Ni3InBi in P-6m2, neutral Bi vacancy, 30-atom cell, from the pure elements
functional: MACE-MPA-0 (machine-learned potential)
formation energy: 0.37 eV

TiV3Pd4Si4 in Pm, monoclinic
functional: PBEsol
volume: 13.8 Å³/atom

CoAl2, slab model of the (001) surface, approximately 8 Å thick, with Ga on the outermost Al sites
functional: PBEsol
magnetic moment: 0.36 μB/atom

(010) CoNi3Si2 surface in P2_1/m, monoclinic, 5.5-Å-thick slab
functional: LDA
computed band gap: 0.00 eV

(110) B3 titanium carbide surface, 14.9-Å-thick slab
functional: PBE
remark: doubtful: it includes the strain energy of another functional's geometry
surface energy: 1.88 J/m2
expt.: TiC (Fm-3m): mean surface energy 1.19 J/m² (polycrystal)

CoCuBC in Amm2, orthorhombic, ruthenium-for-cobalt substitution, on 1 of 8 sublattice sites
functional: MACE-MPA-0 (machine-learned potential)
remark: doubtful: it relaxed to a cell whose proportions differ from the given one's by over 8%
substitution energy: 0.26 eV

(11-20) In2GaAl2P5 surface in R3m, rhombohedral, 6.0-Å-thick slab
functional: r²SCAN
electron affinity: 4.77 eV

CrSn2, (0001) film, about 7 Å thick, with W for the outermost Cr
functional: PBEsol
spin polarisation near the Fermi level: -9.16 %
largest spin moment on one atom: 3.019 μB

Al4P2AsSb in R3m, rhombohedral
functional: revPBE
remark: doubtful: it includes the strain energy of another functional's geometry
formation energy: -0.43 eV/atom

Si2CGe in R3m, P substituting for Si (next to 1 Ge and 3 Si), 1 in 14
functional: GFN1-xTB (tight binding)
density of states within about 0.4 eV of the Fermi level: 0.164 states/eV per atom

NaLiGaH2 in I4mm, tetragonal
functional: PBE
formation energy: -0.14 eV/atom

TiNbSi4 in Pmma, orthorhombic
functional: LAK
remark: doubtful: the average over energy may be far from the value at the Fermi level itself, and can even change the other way
density of states within about 0.4 eV of the Fermi level: 0.310 states/eV per atom